Computed values

r2SCAN on HSE06 geometries run on silicon, complex formed by Au on a lattice site and H in an interstitial position (Au_Si–H_i), charge +1, spin 1/2, about C1 symmetry, nucleus: Au with 1 H at 1.73 Å and 4 Si at 2.36 to 2.60 Å, part of the defect, 2.49 Å from the atom with the most spin (remark: transition-metal guests' couplings missed their lab check; rough, as it's sensitive to the k-mesh) finished: isotropic HFCC of gold-197 = -33.6 MHz, ¹⁹⁷Au anisotropic hyperfine coupling b (A∥ = a + 2b) = 16.3 MHz
HSE06 run on monoclinic hafnium oxide (space group P2_1/c, no. 14), Au at the Hf position (Au_Hf), charge 0, spin 1/2, about C1 symmetry, nucleus: Au with 4 O at 1.94 to 2.01 Å, part of the defect, 3.01 Å from the atom with the most spin (remark: transition-metal guests' couplings missed their lab check; this charge is never the stable one) finished: isotropic HFCC of gold-197 = 1.01 MHz, ¹⁹⁷Au anisotropic hyperfine coupling b (A∥ = a + 2b) = 0.48 MHz
DD-PBE0 on HSE06 geometries run on beta-silicon nitride, Au at the Si position (Au_Si), charge 0, spin 1/2, about C1 symmetry, nucleus: Au with 4 N at 1.95 to 2.14 Å, part of the defect, 2.14 Å from the atom with the most spin (remark: transition-metal guests' couplings missed their lab check; the ground state is unsure; the orbital term is left out, and may be large) finished: isotropic HFCC of gold-197 = -125 MHz, ¹⁹⁷Au anisotropic hyperfine coupling b (A∥ = a + 2b) = 17.9 MHz